HSE12s gives ordered In0.2Ga0.8Sb [R3m, rhombohedral] (under 3 GPa) a theoretical minimum direct energy gap of 0.815 eV. PBE0 predicts that dipotassium oxide [Pnma, orthorhombic] has a theoretical minimum direct energy gap of 4.412 eV.